Computed values

tetragonal Sn2Al4NiCa2 [I4/mmm] by DFT (r2SCAN) -> colour parameter L* 79, color coordinate a* -4, CIELAB b* 0.00, chroma C* 4
cubic ZnCuNiMg [F-43m] by DFT (r2SCAN) -> colour parameter L* 77, color coordinate a* 1, CIELAB b* 1, chroma C* 2
CaPdGa4 [Pmma] by DFT (r2SCAN) -> colour parameter L* 86, color coordinate a* -1, CIELAB b* 0.00, chroma C* 1
monoclinic PtPd4Zr2 [C2/m] by DFT (r2SCAN) -> colour parameter L* 74, color coordinate a* 0.00, CIELAB b* -2, chroma C* 2
monoclinic Pt4Mg7Y3 [C2/m] by DFT (r2SCAN) -> colour parameter L* 83, color coordinate a* 1, CIELAB b* 9, chroma C* 9
monoclinic Ir2Mg4B3 [C2/m] by DFT (r2SCAN) -> colour parameter L* 66, color coordinate a* 5, CIELAB b* 3, chroma C* 6
monoclinic Bi4In2SrBa2 [C2/m] by r²SCAN+rVV10 -> colour parameter L* 71, color coordinate a* 1, CIELAB b* -6, chroma C* 6
HgTe [F-43m] by r²SCAN+rVV10 -> colour parameter L* 68, color coordinate a* 1, CIELAB b* 7, chroma C* 7
tetragonal AuPtPdSc [I-4m2] by DFT (r2SCAN) -> colour parameter L* 79, color coordinate a* 0.00, CIELAB b* 8, chroma C* 8
cubic AlRuSc4 [F-43m] by DFT (r2SCAN) -> colour parameter L* 80, color coordinate a* -2, CIELAB b* 1, chroma C* 2
umangite (Cu3Se2) by DFT (r2SCAN) -> colour parameter L* 51, color coordinate a* 2, CIELAB b* -9, chroma C* 9
orthorhombic Cu4LaSr [Pmmm] by DFT (r2SCAN) -> colour parameter L* 77, color coordinate a* 9, CIELAB b* 2, chroma C* 10